First-principles data

| crystal | system | functional | remark | result |
|---|---|---|---|---|
| m-HfO$_{2}$ (001) slab in vacuum (P21/c, 6 cation layers) | (2×1) slab cell, clean, 1 Ca-for-Hf substitution and 1 V_O per 53 Å² surface unit cell, dopants in the surface cation plane | PBEsol on r²SCAN+rVV10 geometries | not checked against measurements | solution energy (taking up rock-salt CaO and giving off monoclinic HfO2) -0.955 eV per Ca; change on doping in the vacuum-level step (face near the dopants minus far face) -0.89 eV |
| m-Hf$_{0.5}$Zr$_{0.5}$O$_{2}$ (001) slab in vacuum (P21/c, 6 cation layers) | Hf and Zr in alternate planes, 2×1 cell, bare, doped with 1 Ca for Hf and 1 O vacancy per 53 Å² cell, dopants in the second cation layer at the face with the lower vacuum level before doping | PBEsol on r²SCAN+rVV10 geometries | not checked against measurements | solution energy (taking up rock-salt CaO and giving off monoclinic HfO2) 0.473 eV per Ca; change on doping in the vacuum-level step (face with the higher vacuum level before doping minus face with the lower vacuum level before doping) -0.49 eV |
| a free-standing (101) film of 6 cation layers cut from anatase (I41/amd) TiO2 | 2×1 cell, bare, doped with 1 Ca for Ti and 1 O vacancy per 39 Å² cell, dopants in the middle layers | one-shot HSE06 on r²SCAN+rVV10 orbitals and geometries | not checked against measurements | solution energy (taking up rock-salt CaO and giving off rutile TiO2) 1.259 eV per Ca |